The (10-10) surface of hexagonal YH3O3 [P63/m] (10.8 Å film) was studied in r2SCAN, where its IP equals 6.0 eV.
Within TPSS, a tetragonal Al2AsBi(110) slab [I-42d] (8.5 Å film) is found to have an IP of 4.8 eV.
a cubic Ta-W compound TaW(110) slab [Fd-3m] (6.8 Å film) was studied in r2SCAN+SOC, where its theoretical band gap equals 0.0 eV.
The (001) surface of TlPO3 [P21/c] (18.1 Å film) was studied in r2SCAN+rVV10, where its conduction band minimum below the vacuum level equals 2.6 eV.